Simulation summary

When the reaction O-H* + MoOCl4 → O-MoOCl3* + HCl at a full inhibitor layer of ethanol (bound by EtOH + OH* → C2H5O* + H2O; 5.4 per nm²), less one molecule per cell, on amorphous Al2O3 surface bearing 7.2 OH groups per nm² (A = 1.11 nm² per cell) is calculated with rev-vdW-DF2//r²SCAN+rVV10 (remark: not checked against measurements; one patch of a glass that a learned potential made; the slab has a lower form), the reaction energy (from the separated reactants to the adsorbed products) is 0.49 eV and the reaction energy (from the separated reactants to the separated products) is -0.10 eV.

We ran optB88-vdW//rev-vdW-DF2 on the reaction AlH2(Me-amd)* → AlH(Me-amd)* + H* on Al/Rh-terminated RhAl(110) (Me-amd: N,N'-dimethylacetamidinate) (remark: the same calculation in rev-vdW-DF2 missed its lab check) and found that its activation barrier from the adsorbed reactant is 0.06 eV and its energy of the transition state relative to the gas-phase reactant is -3.20 eV.